formula & symmetry & case & method & remark & result & measured \\
\hline
RbAg3Te2 & C2/m & (001) surface, ending in Rb over Te, from the bulk band edges & r2SCAN+rVV10 & - & IP 2.7 eV & - \\
Li2Ti6O13 & C2/m, No. 12 & substitutional Cl on the O site, site 4i at 0.16 0 0.9 & r2SCAN with HSE06 band edges & further charges may be stable & emission FWHM at 300 K for hole capture in charge state 0 0.60 eV & - \\
Sr5CaTe6 & C2/m, No. 12 & (131) surface, outermost layer Sr5CaTe6, subsurface Sr5CaTe6 & r2SCAN+rVV10 & - & vertical relaxation of surface tellurium (negative towards the centre of the slab) 0.06 Å; vertical relaxation of surface strontium (negative towards the centre of the slab) -0.07 Å; vertical relaxation of surface calcium (negative towards the centre of the slab) -0.18 Å & - \\
half-Heusler HfPdSn & - & (100) surface, outermost layer Pd, subsurface HfSn, from the bulk band edges & HSE06 & - & CBM depth below vacuum 3.7 eV & - \\
monoclinic Cu2GeS3 & Cc, No. 9 & (11-1) surface, outermost layer 2 S, subsurface 2 Cu, from the bulk band edges & r2SCAN & - & IP 5.0 eV & - \\
Hf4ZrN5 & I4/m & - & r2SCAN & - & shortest Hf–N distance 2.24 Å; shortest Zr–N distance 2.27 Å & - \\
kesterite Cu2ZnGeTe4 & - & (001) surface, outermost layer CuGe, subsurface 2 Te & r2SCAN+rVV10 & - & work function φ 4.4 eV & - \\
Si & - & Sn_{i} migration, charge state +2 & HSE06 & - & three-dimensional migration energy 1.37 eV & - \\
Zr3Ge & P42/n, No. 86 & (001) surface, outermost layer Zr, subsurface Zr and ZrGe & r2SCAN & - & mean in-plane tensile surface stress 1.6 N/m & - \\
ZrS3 & P21/m, No. 11 & (101) surface, outermost layer S, subsurface S and ZrS, from the bulk band edges & HSE06 & - & CBM depth below vacuum 4.4 eV & - \\
Y3Cu3Sb4 & I-43d, No. 220 & (110) surface, outermost layer half a plane of Sb, subsurface YCu, from the bulk band edges & r2SCAN & - & IP 4.8 eV & - \\
TmRhGe & Pnma, No. 62 & (101) surface, outermost layer Tm2Ge, subsurface Rh & r2SCAN & - & work function φ 3.2 eV & - \\
Sr2GeSe4 & Ama2, No. 40 & Se antisite on the Ge site & r2SCAN+rVV10 with HSE06 band edges & - & PL band width W(300 K) for electron capture by the +1 state 0.38 eV & - \\
HfS2 & R-3m, No. 166 & substitutional Al on the Hf site & DD-RSH-CAM & further charges may be stable & (−1/+1) CTL above the VBM 0.41 eV; (−1/+1) CTL below the CBM 1.64 eV & - \\
Ti5CuSb3 & P63/mcm & (10-10) surface, ending in Sb over Ti & r2SCAN & - & vertical relaxation of surface antimony (negative towards the centre of the slab) 0.15 Å & - \\
CdSe & Fm-3m & - & r2SCAN & - & formation energy -0.7 eV per atom & CdSe (α, P63mc): formation enthalpy -142.3 kJ/mol (298.15 K, third law evaluation, transpiration vapour pressure) \\